Calculated properties

a-InGaZnO4 (cooling rate 3 K/ps), O atom (bonded to 3 In and 1 Zn; 2.87 Å from the defect) at interstitial H (charge +1; as a hydroxyl; nearest metals Zn at 2.4 Å, Zn at 2.4 Å, In at 2.5 Å, Ga at 2.6 Å and Ga at 2.9 Å) | DFT (r2SCAN) (remark: such values missed their lab check; a learned potential made the glass; includes a lasting rearrangement of the glass) | ¹⁷O quadrupolar coupling constant C_Q 0.95 MHz | quadrupolar asymmetry 0.70